Simulation summary

| crystal | case | functional | remark | result |
|---|---|---|---|---|
| reaction Rh(C2H4)2(Cp)* → Rh(cyclo[CCHCHCHCH])(C2H4)2* + H* on Rh(211) precovered with 7.3 CO per nm² | periodic surface cell of 1.78 square nanometres | harmonic transition-state theory on r2SCAN+rVV10//rev-vdW-DF2 | the same calculation in rev-vdW-DF2 missed its lab check on clean surfaces' barriers; the slab's lower magnetic state isn't used; may be too fast, as any rise to the separated fragments isn't counted | log10 of the reaction probability per collision from the gas (300 °C, if the layer doesn't block it) 0.0 |
| reaction Ru(CH2CHCHCH2)(PhEt)* → Ru(cyclo[C(CHCH3)CHCHCHCHCH])(CH2CHCHCH2)* + H* on Ru(0001) precovered with 7.5 NH per nm² | 1.59 nm² cell, PhEt: ethylbenzene | harmonic transition-state theory on rev-vdW-DF2 | this method missed its lab check on clean surfaces' barriers; the layer has a lower arrangement that the search missed; may be too fast, as any rise to the separated fragments isn't counted | log10 of the reaction probability per collision from the gas (300 °C, if the layer doesn't block it) 0.0 |
| reaction NiCp(NO)* → Ni(cyclo[CCHCHCHCH])(NO)* + H* on Ni-terminated δ-Ni2Si(100) (axes b < a < c) precovered with 2.9 N(CH3)2 per nm² | periodic surface cell of 1.05 square nanometres | harmonic transition-state theory on r2SCAN+rVV10//rev-vdW-DF2 | the same calculation in rev-vdW-DF2 missed its lab check on clean surfaces' barriers; the surface itself rearranges; may be too fast, as any rise to the separated fragments isn't counted | log10 of the reaction probability per collision from the gas (300 °C, if the layer doesn't block it) 0.0 |
| surface reaction HCOOH(ads) → HCOO(ads) + H(ads) on Mo(110) precovered with 2.3 ethylcyclopentadienyl groups per nm² | periodic surface cell of 1.75 square nanometres | harmonic transition-state theory on optB88-vdW//rev-vdW-DF2 | the same calculation in rev-vdW-DF2 missed its lab check on clean surfaces' barriers; any barrier to entering the layer is left out | log10 of the reaction probability per collision from the gas (300 °C, if the layer doesn't block it) 0.0 |
| the reaction Ni(PF3)4* → Ni(PF3)3* + PF3* on Al/Ni-terminated NiAl(110) precovered with 1.8 PF3 per nm² | 1.64 nm² cell | harmonic transition-state theory on RPBE//rev-vdW-DF2 | may be too fast, as any rise to the separated fragments isn't counted | log10 of the reaction probability per collision from the gas (300 °C, if the layer doesn't block it) -15.9 |
| reaction Ru(dmbd)(CO)3* → Ru(CO)3* + dmbd* on Al-terminated RuAl(100) precovered with 14.9 Al per nm² | 1.61 nm² cell, dmbd: 2,3-dimethylbutadiene | harmonic transition-state theory on r2SCAN+rVV10//rev-vdW-DF2 | the same calculation in rev-vdW-DF2 missed its lab check on clean surfaces' barriers; the barrier may be far too high, as the path may not begin at the reactant's lowest pose; the layer is metastable; only an estimate, as no saddle converged; may be too fast, as any rise to the separated fragments isn't counted; further bonds break past the saddle | log10 of the reaction probability per collision from the gas (300 °C) 0.0 |
| reaction Al(N(CH3)2)3* → Al(N(CH3)2)2* + N(CH3)2* on Al/Sc-terminated Al3Sc(111) precovered with 2.0 (MeCp) per nm² | periodic surface cell of 2.03 square nanometres | harmonic transition-state theory on RPBE//rev-vdW-DF2 | the surface itself rearranges; may be too fast, as any rise to the separated fragments isn't counted | log10 of the reaction probability per collision from the gas (300 °C, if the layer doesn't block it) -19.8 |
| dissociation of adsorbed SiHCl3 into SiCl3* and H* on Si-terminated TaSi2(10-12) bearing 7.9 CH3 per nm² | periodic surface cell of 1.53 square nanometres | harmonic transition-state theory on optB88-vdW//rev-vdW-DF2 | the same calculation in rev-vdW-DF2 missed its lab check on clean surfaces' barriers; the layer has a lower arrangement that the search missed; the surface itself rearranges; the barrier may be too low, as DFT didn't follow the whole path; may be too fast, as any rise to the separated fragments isn't counted | log10 of the reaction probability per collision from the gas (300 °C, if the layer doesn't block it) -7.8 |
| reaction Ni(iPr-amd)2* → Ni(CH3CH(CH3)NC(CH2)NCH(CH3)CH3)(iPr-amd)* + H* on Ni/Si-terminated NiSi(111) precovered with 3.9 CH3 per nm² | 1.54 nm² cell, iPr-amd: N,N'-diisopropylacetamidinate | harmonic transition-state theory on rev-vdW-DF2 | this method missed its lab check on clean surfaces' barriers; the surface itself rearranges; the layer rearranges into a higher form than its reference, and a lower one may exist; may be too fast, as any rise to the separated fragments isn't counted | log10 of the reaction probability per collision from the gas (300 °C, if the layer doesn't block it) -14.2 |
| reaction SiH4* → SiH3* + H* on Si-terminated IrSi(011) (axes b < a < c) precovered with 4.4 PF3 per nm² | periodic surface cell of 1.57 square nanometres | harmonic transition-state theory on RPBE//rev-vdW-DF2 | the saddle is mainly another motion than the bond's breaking | log10 of the reaction probability per collision from the gas (300 °C, if the layer doesn't block it) -9.4 |
| dissociation of adsorbed SiH3N(CH3)2 into SiH2N(CH3)2* and H* on Si-terminated CoSi2(111) bearing 0.7 ⁱPr-DAD per nm² | 1.49 nm² cell, iPr-dad: 1,4-diisopropyl-1,4-diazabutadiene | harmonic transition-state theory on RPBE//rev-vdW-DF2 | any barrier to entering the layer is left out; the saddle is mainly another motion than the bond's breaking; may be too fast, as any rise to the separated fragments isn't counted | log10 of the reaction probability per collision from the gas (300 °C, if the layer doesn't block it) -12.6 |
| H loss from Ni(CH2CHCH2)2* to give Ni(CH2CHCH2)(CH2CHCH)* and H* on the Si-terminated (111) facet of NiSi2 already carrying 7.8 Cl adatoms per nm² | periodic surface cell of 1.15 square nanometres | harmonic transition-state theory on rev-vdW-DF2 | this method missed its lab check on clean surfaces' barriers; the surface itself rearranges; the layer rearranges into a higher form than its reference, and a lower one may exist; may be too fast, as any rise to the separated fragments isn't counted | log10 of the reaction probability per collision from the gas (300 °C, if the layer doesn't block it) -17.5 |